Computed values

Pr3HoO6(111) surface (space group Ia-3) by r2SCAN meta-GGA -> specific surface energy 0.91 J/m²
Sr3SmRhO6(11-20) surface (space group R-3c) by r2SCAN meta-GGA -> specific surface energy 0.95 J/m²
Sc5Si3(10-12) surface (space group P63/mcm) by DFT (PBEsol) -> specific surface energy 1.51 J/m²
TiNb3O6 (space group R-3), (10-11) surface by r2SCAN+rVV10 -> specific surface energy 1.09 J/m²
BaPd3Cu2(21-32) surface (space group P6/mmm) by DFT (PBEsol) -> specific surface energy 1.41 J/m²
NiPdTe(111) surface (space group Pnma), spin-paired calculation by r2SCAN meta-GGA -> specific surface energy 0.79 J/m²
Ti6GaGe(0001) surface (space group P-6m2) by r2SCAN meta-GGA -> specific surface energy 2.03 J/m²
TbNi2Ge2 (space group I4/mmm), (103) surface, no spin by r2SCAN meta-GGA -> specific surface energy 1.22 J/m²
Co12Pt17(100) surface (space group I-43m) by r2SCAN meta-GGA -> specific surface energy 1.87 J/m²
PdF2-type magnesium difluoride(221) surface by r2SCAN meta-GGA -> specific surface energy 0.84 J/m²
Lu2TiO5 (space group Cmcm), (110) surface by r2SCAN meta-GGA -> specific surface energy 0.80 J/m²
TiTc (space group Pm-3m), (100) surface by r2SCAN meta-GGA -> specific surface energy 2.77 J/m²
Tb2Ni2Sn (space group P4/mbm), (201) surface, no spin by r2SCAN meta-GGA -> specific surface energy 1.15 J/m²
NbWO5(10-1) surface (space group C2/c) by r2SCAN meta-GGA -> specific surface energy 0.66 J/m²
Sc2GeTe(10-14) surface (space group R-3m) by r2SCAN meta-GGA -> specific surface energy 0.67 J/m²
Cu3NiO6(131) surface (space group Cmmm) by r2SCAN meta-GGA -> specific surface energy 1.13 J/m²
Ti6ON2(001) surface (space group Pnnm) by r2SCAN meta-GGA -> specific surface energy 2.57 J/m²
Hf2Zr2N3(31-1) surface (space group C2/m) by DFT (PBEsol) -> specific surface energy 1.75 J/m²
NiPd3S4 (space group P42/m), (101) surface, no spin by r2SCAN meta-GGA -> specific surface energy 0.95 J/m²
Zr5RuSb2 (space group I4/mcm), (110) surface by r2SCAN meta-GGA -> specific surface energy 1.16 J/m²
Sc5Ge2Te2(100) surface (space group Cmce) by DFT (PBEsol) -> specific surface energy 0.58 J/m²
double perovskite tricalcium tungstate(001) surface by r2SCAN meta-GGA -> specific surface energy 1.14 J/m²
RuIr2Si2(10-11) surface (space group P-3m1) by r2SCAN meta-GGA -> specific surface energy 2.21 J/m²
Ca2CdZn2Se5(101) surface (space group I-4m2) by r2SCAN+rVV10 -> specific surface energy 0.57 J/m²